Simulation summary

At the HSE06 ΔSCF on r2SCAN+rVV10 geometries level, an I atom (in I3Si; bonded to Si; one of 3 alike) of reacted SiI4 (split into I3Si (on O) and I (with no bond to the surface)) on amorphous Al2O3 surface with OH at an areal density of 7.2 nm⁻² (adsorption density 0.90 nm⁻²) (remark: its lab check passed, but had no case like this; one small patch, and a learned potential made the glass; the surface is metastable, as it has a lower form; other products may be lower) shows an E_B(I 3d5/2) (adsorbate-free surface E_vac = 0, calibrated to one experimental line) of 625.36 eV.
According to PBEsol ΔSCF on r2SCAN+rVV10 geometries, an I atom (bonded to Hf, and to Ti of the surface; one of 4 alike) of intact adsorbed HfI4 on bare TiN(100) (coverage 0.86 per nm²) (remark: its lab check passed, but had no case like this) has an I 3d5/2 BE (vs. E_F, one-point calibration to experiment) of 620.19 eV.
According to HSE06 ΔSCF on r2SCAN+rVV10 geometries, an I atom (bonded to Hf; one of 4 alike) of intact adsorbed HfI4 on dehydrated amorphous SiO2 with strained, exposed Si sites and 1.4 free OH/nm² (adsorption density 0.69 nm⁻²) (remark: its lab check passed, but had no case like this; one small patch, and a learned potential made the glass; the surface is metastable, as it has a lower form; at best metastable, as a reacted form is lower) has an E_B(I 3d5/2) (adsorbate-free surface E_vac = 0, calibrated to one experimental line) of 625.18 eV.
According to HSE06 ΔSCF on r2SCAN+rVV10 geometries, an I atom (bonded to Si, and to Si of the surface) of intact adsorbed SiI4 on bare Si(100), with buckled dimers (p(2×2)) (coverage 0.85 per nm²) (remark: its lab check passed, but had no case like this; at best metastable, as a reacted form is lower) has an E_B(I 3d5/2) (adsorbate-free surface E_vac = 0, calibrated to one experimental line) of 625.72 eV.